Computed values

| Compound | System | Theory | Remark | Result |
|---|---|---|---|---|
| methylated a-SiO₂ (SiOCH model) with 2.8 Si-CH₃ and 1.4 OH per nm² | reaction O-H* + PH3 → O-PH2* + H2, 1.45 nm² periodic slab, gas held at 10 Pa | transition-state theory on optB88-vdW//r²SCAN+rVV10 | not checked against measurements; one patch of a glass that a learned potential made; the slab may have a lower form | log10(k_des/s⁻¹) of the gaseous product at 250 °C 12.3 |
| amorphous Si3N4 with 4.3 NH2 and 4.3 NH per nm² | reaction C2F3O2* + H2 → CF3COOH + H* at a full inhibitor layer of CF3COOH (bound by CF3COOH + NH2* → C2O2F3* + NH3; 3.4 per nm²), 1.16 nm² cell, gas at 10 Pa | transition-state theory on r²SCAN+rVV10 | this method missed its lab check on layers' densities and losses; its edge-sharing tetrahedra may be unusually reactive; one patch of a glass that a learned potential made; the slab has a lower form | log10(k_des/s⁻¹) of the gaseous product at 250 °C 9.3; log10 of the reaction probability at 250 °C -21.6 |
| amorphous HfO₂ with 6.7 OH/nm² | reaction O-H* + HfCl4 → O-HfCl3* + HCl at a full inhibitor layer of 3-hexyne (bound by hexyne + H* → C6H11*; 2.5 per nm²), less one molecule per cell,, 1.19 nm² periodic slab, gas held at 10 Pa | transition-state theory on r²SCAN+rVV10 | not checked against measurements; one patch of a glass that a learned potential made; with estimated vibrations | log10(k_des/s⁻¹) of the gaseous product at 250 °C 10.2; log10 of the reaction probability at 250 °C 0.0 |